Within DFT-r2SCAN, GeCr2VSe2S4 (space group #1) (remark: doubtful: it includes the strain energy of another functional's geometry) is found to have a mixing energy relative to GeCr2VSe6 and GeCr2VS6 in the R3 structure of 16.13 meV per atom.